{"formula": "MgYZn", "sg": "P-62m, hexagonal", "xc": "PBEsol", "density of states N(E) averaged over approximately EF ± 0.2 eV [states/eV per atom]": 0.795}
{"formula": "Al2Co3Hf3InIr3", "sg": "Imm2, orthorhombic", "xc": "BLYP", "density of states N(E) averaged over approximately EF ± 0.4 eV [states/eV per atom]": 0.445, "spin polarization near EF [%]": 28.47, "max. atomic spin moment ms [μ_B]": 0.947}
{"formula": "BiCuO3", "sg": "Pnma, orthorhombic", "case": "(100) slab, 6.6 Å slab", "xc": "vdW-DF-cx", "remark": "doubtful: it includes the strain energy of another functional's geometry", "surface energy γ [J/m²]": 0.78}
{"formula": "Ge3Si2Sn", "sg": "P-4m2, tetragonal", "case": "Bi(Ge) defect (site 2 of 4), substituted fraction x = 1/12", "xc": "SevenNet-l3i5 (machine-learned potential)", "ΔE_sub [eV]": 1.19}
{"formula": "AuBaCoP", "sg": "P4/nmm, tetragonal", "case": "(100) slab, 3.8 Å slab", "xc": "HSE06", "theoretical VBM–CBM gap [eV]": 0.00}
{"formula": "CdSe8Zn3", "sg": "R-3, rhombohedral", "xc": "MACE-MPA-0 (machine-learned potential)", "enthalpy of formation [eV atom⁻¹]": -0.34}
{"formula": "Al5PSb4", "sg": "Cm, monoclinic", "case": "As(P) defect, substituted fraction x = 1/5", "xc": "r2SCAN+rVV10", "ΔE_sub [eV]": 0.08}
{"formula": "CoTa", "sg": "Cmcm, orthorhombic", "case": "(010) slab, 12.4 Å slab", "xc": "r2SCAN+rVV10", "surface energy γ [J/m²]": 3.31}